DFT results

At the r2SCAN+rVV10 level, CaIrBi2 [P4/nmm] shows an average Bader charge of Ca of 1.37 e, an average Bader charge of Ir of -0.95 e and an average Bader charge of Bi of -0.21 e.
According to DFT-r2SCAN, AlDy2 [Pnma, No. 62] has an average Bader charge of Dy of 0.99 e and an average Bader charge of Al of -1.98 e.